SOGGA predicts that a Cl_O center (site 1 of 2) in Ca2O3V (space group Immm, orthorhombic) (1-in-24 replacement) has a total spin magnetic moment of the cell of 0.998 μB and a maximum spin magnetic moment on a single atom of 2.775 μB.